DFT results

crystal, case, theory, remark, length of the Cl–V bond [angstrom], "height along the surface normal, measured from the adsorbate-free slab's topmost heavy atom [angstrom]"
α-cristobalite SiO2(101) with 4.9 single silanols per nm², "Cl atom (in Cl2HOV; bonded to V; one of 2 alike) of the adsorbed product of the step O-VCl3* + H2O + H2O → O-VCl2(OH)* + HCl + H2O (earlier: VCl4 binds at O-H and loses Cl as HCl), coverage 0.61 per nm²", r2SCAN+rVV10, the product may have lower forms, 2.20, 2.6